Simulation summary

uncovered (110) face of tantalum, S atom (bonded to 4 Ta of the surface) of reacted H2S (split into S (on Ta) and 2 × H (on Ta)), coverage 0.81 per nm² / r²SCAN+rVV10 (remark: other products may be lower) / min. S-Ta bond length (to surface) 2.42 Å / longest S–Ta(surf) bond length 2.84 Å / z − z(top heavy atom of the adsorbate-free surface) 1.7 Å